Our DFT code (PBEsol) predicts that Al2O3: α-Al2O3 with 1 O and 4 H added, in charge state +2, structure f0ffe0 has a relative energy (starting structure = 0) of -2.12 eV.
VASP (LAK) gives Al4AsSb3 on GaIn3As4 at +1% strain, cation first (remark: positive if it keeps its carrier in the second material) a valence-band discontinuity ΔEV of -0.0878 eV and a ΔEc of 0.746 eV.
r2SCAN meta-GGA predicts that NaLiS (space group P4/nmm) has a magnetization M of 0.00 μ_B/atom.
r2SCAN meta-GGA gives Ca3Cu2Si2 (space group Immm) a mass density of 3.15 g/cm³, a cohesive energy of 3.68 eV per atom and a N(EF) of 0.557 per eV per atom.
VASP (LDA) gives 60 nm of Ge with 1×10²⁰ cm⁻³ P on 1×10¹⁶ cm⁻³ Ga, after 0.3 s at 750 °C an electrically active impurity concentration at the surface of 5.64 10¹⁹ cm⁻³.
Our DFT code (PBE-D4) predicts that Ti in siliceous STF zeolite containing 4 Ge has a host–guest binding energy for CH3CN of 61.8 kJ mol⁻¹, a mass density of 2.05 g/cm³ and a Df of 4.5 Å.
r2SCAN meta-GGA gives GdNiGe3 (space group Cmmm) a magnetization M of 0.00 μ_B/atom.
vdW-DF-cx gives Zr3ICl2 (space group C2/m) a magnetization M of 0.00 μ_B/atom.
HSE (25% exact exchange in Si, 33% in Ge) predicts that gallium-doped germanium with a dopant concentration of 10^20.29 cm⁻³, grown at 850 °C under a hydrogen partial pressure of 10^−1.5 bar and subsequently annealed at 650 °C has an acceptor ionization energy EA of 0.00983 eV.
r2SCAN meta-GGA predicts that PbSbF5 (space group Pbcm) has a volume per atom of 16.2 Å³/atom.
VASP (PBE-D3) gives H2O on LiF(001) at −1% strain an E_bind of 0.273 eV.
HSE06 hybrid DFT gives CuScTe2 (space group I-42d) a theoretical direct gap Eg^dir of 1.99 eV.